formula & symmetry & system & functional & remark & result \\
\hline
ilmenite phase of CdZrO$_3$ & - & at zero stress & HSE06 on r²SCAN+rVV10 geometries & not checked against measurements; the ilmenite-type cell's phonons weren't tested & total energy with respect to the perovskite phase -24.3 meV per formula unit \\
ZrBeSi & P6$_3$/mmc, No. 194 & r2SCAN-relaxed structure & r²SCAN+SOC + Boltzmann transport with a constant mean free path & the same calculation in r2SCAN missed its lab check & n$_H$(295 K) from the magnitude of the mean Hall coefficient 0.659 ×10²² cm⁻³; Hall-effect mobility at 295 K per nm of carrier mean free path 2.12 cm2/V·s \\
cation-codoped polar orthorhombic Hf$_{0.5}$Zr$_{0.5}$O$_2$ containing Y (12.5% of cation sites) and Ta (12.5% of cation sites) & - & no applied stress, one SQS realization with cell contents Hf$_{12}$Zr$_{12}$Y$_4$Ta$_4$O$_{64}$ & r2SCAN & not checked against measurements & polycrystalline bulk modulus in the Hill approximation 192 GPa; isotropic aggregate shear modulus, (G$_V$ + G$_R$)/2 103 GPa \\
the Σ7 (321)[-111] symmetric tilt grain boundary in CsCl-type IrAl & - & - & r2SCAN & not checked against measurements & GB energy 1.203 J/m2; areal excess volume 0.38 Å \\
the gas-phase dissociative ionization e⁻ + InFCl2 → InFCl⁺ + Cl + 2 e⁻ & - & - & B2GP-PLYP-D3(BJ)//ωB97X-D3(BJ) & not checked against measurements & E$_{th}$ (thermochemical, 0 K) 12.11 eV \\
GaF$_3$(01$\bar{1}$2) surface at its five-coordinated site & - & reaction Ga(NMe2)* + F* + HNMe2(g) → Ga(NMe2)2* + HF(g) at a top Ga atom (originally bonded to 5 F), 2.01 nm² surface cell & r²SCAN+rVV10 & not checked against measurements; a state may be metastable; a structure isn't fully relaxed; its electronic state is in doubt & ΔE$_{rxn}$ for the ligand-uptake step -0.60 eV \\
Si$_{0.5}$Ge$_{0.5}$(100)-(2×1) slab whose dimer atoms each carry one H & - & surface Si atom (bonded to 3 Ge, and to C of the adsorbate; level with the adsorbate-free surface's top heavy atom) beside reacted CH2 (turned into CH3 (with H from the slab, on Si)), adsorbate coverage of 0.82 per nm² & HSE06 ΔSCF on r²SCAN+rVV10 geometries & one random arrangement of the alloy; other products may be lower & Si 2p3/2 XPS peak position on a binding-energy scale zeroed at the adsorbate-free surface's vacuum level and calibrated with one measured line 104.24 eV; Si 2p3/2 relative binding energy (substrate line set to zero) 0.24 eV \\
gaseous CuCl2 & - & name: copper dichloride & PBE0-D3(BJ)//ωB97X-D3(BJ) & not checked against measurements & AIE (cation rearranges) 10.71 eV \\
amorphous-phase Si$_2$N$_2$O & - & reaction Si-N + H2O → Si-OH + H-N of one molecule with one Si-N bond, one representative bond, d(Si–N) = 1.75 Å, forming ∠Si–N–Si = 90° and 151°, attacked Si bound to 4 N, leaving N to 3 Si & r²SCAN on r²SCAN+rVV10 geometries & barely checked against measurements; a learned potential made the glass; probably about 0.2 eV too low, to judge by coupled cluster on molecules & saddle-point energy (isolated molecule + pristine glass taken as zero) 2.61 eV \\
bare Cu(111) slab & - & O atom (bonded to O, and to 2 Cu of the surface; one of 2 alike) of intact adsorbed O3, adsorbate coverage of 1.14 per nm² & r²SCAN ΔSCF on r²SCAN+rVV10 geometries & at best metastable, as a reacted form is lower & binding energy of the O 1s photoemission line (zero at the Fermi level, calibrated using one measured line) 530.72 eV \\
the gas-phase dissociative ionization e⁻ + Zr(iPr)(OMe)3 → Zr(OMe)3⁺ + iPr + 2 e⁻ & - & - & PBE0-D3(BJ)//ωB97X-D3(BJ) & not checked against measurements & E$_{th}$ (thermochemical, 0 K) 8.41 eV \\
hydroxylated α-cristobalite SiO$_2$(101) (single silanols, 4.9 OH/nm²) & - & C atom (in CH3Cl2HfO; bonded to 3 H and O) of the adsorbed product of the step O-HfCl3* + MeOH → O-HfCl2(OMe)* + HCl (earlier: HfCl4 binds at O-H and loses Cl as HCl), adsorbate coverage of 0.61 per nm² & r²SCAN ΔSCF on r²SCAN+rVV10 geometries & not checked against measurements; the product may have lower forms & C 1s binding energy shift relative to C bonded to 3 H and O in gas-phase methanol -0.51 eV; initial-state part of the C 1s shift (relative to C bonded to 3 H and O in gaseous MeOH) 0.69 eV; final-state (screening) part of the C 1s shift (relative to C bonded to 3 H and O in gaseous MeOH) -1.20 eV \\
Sn_S point defect in suspended monolayer 1T-HfS$_2$ & - & - & r²SCAN+rVV10 & a further charge may be stable & q at E$_F$ = E$_{VBM}$ + E$_g$/2 2 e \\
hexagonal BN & - & Cu on B's site & r²SCAN+rVV10 & - & Q$_{Bader}$(Cu), q = +1 1.08 e; Q$_{Bader}$(Cu), q = 0 1.05 e; Q$_{Bader}$(Cu), q = -1 0.92 e; Q$_{Bader}$(Cu), q = -2 0.71 e \\
amorphous InGaZnO4 (cooled at 3 K/ps) & - & In atom (bonded to 6 O; 3.52 Å from the defect) at an O vacancy holding two H (charge +2; as one H on metal and a hydroxyl; the missing O was bonded to 2 In and 1 Ga; nearest metals Ga at 1.9 Å, In at 2.0 Å, In at 2.3 Å, Ga at 3.3 Å and Zn at 3.6 Å) & LAK on r²SCAN geometries & such values missed their lab check, which had only other elements; a learned potential made the glass; the sign means little, as η is near 1 & ¹¹⁵In quadrupolar coupling constant C_Q -139 MHz \\
gas-phase dissociation Se(OH)(OiPr) → Se(OH) + OiPr & - & - & ωB97M-V//ωB97X-D3(BJ) & not checked against measurements & bond strength (BDE, 0 K) 2.46 eV \\
the seventh transition state in the aqueous cleavage of the Si-N bond of Si(NH2)2(OH)-NHSiH3 (a cluster model of silicon nitride) by water (helped by H2PO4⁻) & - & 3 further explicit waters, etchant at 1 mol/L, associative path; at this point: H transfer & B3LYP-D4/C-PCM & - & Si(central)–N(leaving) bond length 1.882 Å; imaginary frequency magnitude 806 1/cm \\
indium gallium oxide (amorphous, 1 In per 5 Ga) & - & Ga atom (bonded to 5 O; 2.82 Å from the defect) at interstitial H (charge -1; as H on metal; nearest metals Ga at 1.7 Å, Ga at 1.8 Å, Ga at 2.3 Å, Ga at 2.8 Å and In at 3.3 Å) & LAK on r²SCAN geometries & such values missed their lab check; a learned potential made the glass; usually not the lowest form at this charge & nuclear quadrupole coupling constant C_Q of ⁷¹Ga -20.0 MHz \\
tetragonal (P42/nmc) ZrO2 with Ga on 6.25% of the cation sites, Sc on 6.25% of the cation sites and compensating vacancies on 3.12% of the O sites & - & stress-free, one quasi-random Zr28Ga2Sc2O62 cell & r²SCAN+rVV10 & - & mass per unit volume 5.939 g cm⁻³; ω$_{eff}$ of the polar phonons 267 1/cm \\
SnCl$_4$ on a (2×2)-O overlayer at fcc hollows on Ir(111), θ_O = 1/4 ML & - & coverage 0.98 × 10¹⁴ cm⁻², molecular state & rev-vdW-DF2 & not checked against measurements; at best metastable, as a reacted form is lower in r2SCAN+rVV10 & adsorption energy (negative if bound) -2.25 eV \\
C$_2$H$_5$N$_4$(1+) (solvent: water) & - & singlet, protonated at ring N ×2; ligand, in any protonation state: 3-amino-1,2,4-triazole & B3LYP-D4/C-PCM with no outer waters & - & highest harmonic frequency 3678 1/cm \\
clean (10$\bar{1}$0) surface of β-Si$_3$N$_4$ & - & surface Si atom (bonded to 3 N, and to Cl of the adsorbate; 0.4 Å above the adsorbate-free surface's top heavy atom; Si-N 1.68 to 1.74 Å, Si-adsorbate Cl 2.21 Å) beside reacted HfCl4 (split into Cl2Hf (on N and Si) and 2 × Cl (on Si)), adsorbate coverage of 0.76 per nm² & r²SCAN on r²SCAN+rVV10 geometries & other products may be lower & ground-state QTAIM charge of Si 3.02 e; QTAIM charge of Si in the presence of the core hole, including the hole's charge 2.83 e \\
SiHCl3 adsorbed on a free sheet of graphene & - & coverage 0.77 per nm², intact & r²SCAN+rVV10 in VASP & not checked against measurements & adsorption energy (negative if bound) -0.38 eV \\
cleavage of the Si-O bond in the hydrogen silsesquioxane model cluster SiH(OSiH$_3$)$_2$-OSiH$_3$ by aqueous OH⁻ & - & 3 additional explicit H₂O, etchant at 1 mol L⁻¹, associative reaction path & r²SCAN-D4/SMD//B3LYP-D4 & this method missed its lab check & Gibbs free energy of the reactant complex relative to the separated reactants at 25 °C 36.7 kJ/mol; free energy of TS1 (Si–O formation with H transfer) relative to the isolated reactants at 25 °C 32.3 kJ/mol; Gibbs free energy of the intermediate (adduct) relative to the separated reactants at 25 °C 1.8 kJ/mol; Gibbs free energy change ΔG on going from the separated reactants to the second TS (Si–O scission) at 25 °C 22.1 kJ/mol; product-complex free energy at 25 °C, referenced to the free reactants -14.0 kJ/mol \\
gas-phase reaction B(OH) → B + OH & - & - & PBE0-D3(BJ) & - & interatomic distance from boron to the oxygen atom of the leaving ligand in the reactant 1.296 Å; summed Wiberg-Mayer bond order to the departing ligand 1.50; relaxed bond stiffness (inverse compliance) of the bond being cleaved 758 N/m; Bader fragment charge of the leaving ligand before dissociation -0.86 e; non-ZPE-corrected dissociation energy to fragments in their unrelaxed geometries 656 kJ/mol \\
substitutional vanadium (V on Se) in free-standing 1L 2H-WSe$_2$ & - & - & r²SCAN+rVV10 & - & q at E$_F$ = E$_{VBM}$ + E$_g$/2 0.00 e \\
I atom elimination from SiH$_2$I upon gas-phase electron capture to leave the SiH$_2$⁻ anion & - & - & PBE0-D3(BJ)//ωB97X-D3(BJ) & not checked against measurements & E$_{th}$ (thermochemical, 0 K) 1.29 eV \\
Si (001) 2x1 (clean surface) & - & reaction SnCl2(g) → SnCl2* (addition to dangling bonds; the Sn atom bridges the two sites) at neighbouring atoms of two dimers in one row (bare Si and bare Si), 2.36 nm² supercell & r²SCAN+rVV10 & this method missed its lab check on barriers; no saddle was found & activation barrier (from the start of the path) 0.00 eV \\
bare TiN(100) surface & - & reaction Mo(PhEt)2 → C16H19Mo* + H* (by C-H scission, on the surface's metal atoms; Mo(PhEt)2 = bis(ethylbenzene)molybdenum) at a full inhibitor layer of bis(dimethylamino)dimethylsilane (bound by SiMe2(NMe2)2 → SiC4H12N* + C2H6N*; 1.1 per nm²), 1.78 nm² supercell & rev-vdW-DF2//r²SCAN+rVV10 & not checked against measurements; a structure isn't fully relaxed & saddle-point energy relative to the isolated reactants 1.30 eV; ΔE‡ shift of the TS level by the inhibitor (inhibited − uninhibited, best site on each) 1.11 eV; final-state energy with products adsorbed, relative to reactants at infinite separation 1.21 eV \\
unsupported 7-cation-layer Hf$_{0.5}$Zr$_{0.5}$O$_2$ (201) slab cleaved from the antipolar Pbca phase & - & hkl relative to a 10.0 Å × 5.2 Å × 5.1 Å cell, alternating Hf and Zr cation planes, unpassivated & one-shot HSE06 on r²SCAN+rVV10 orbitals and geometries & this method missed its lab check; the k-mesh can miss a band edge & ionization energy from the bulk VBM at the surface with the higher vacuum level 7.21 eV; bulk-referenced ionization potential on the side with the lower vacuum level 7.16 eV \\
thermal ALD of Ru on Ru(0001) using Ru(MeCp)2 followed by O$_3$ & - & doses: 10 Pa for 2 s then 100 Pa for 10 s, with 5 s purges & a mean-field microkinetic model on rev-vdW-DF2 (worse than guessing on published processes) & this model missed its lab check; the model has no sink for the precursor's carbon, so any that stays limits growth; rests on which adsorbates are assumed to crowd each other; the precursor may go on decomposing, so the real window may end far lower; the film may be impure & onset temperature of the ALD window in a scan from 50 to 400 °C 300 °C \\
an adlayer of OH on Al-terminated θ-CuAl2(001) & - & 1.46 nm² cell & RPBE//rev-vdW-DF2 & not checked against measurements; lies above a mixture of thinner and denser layers in rev-vdW-DF2 & mean formation energy per adsorbate at 2.7 per nm², against H$_2$O(g) and H$_2$(g) -1.14 eV \\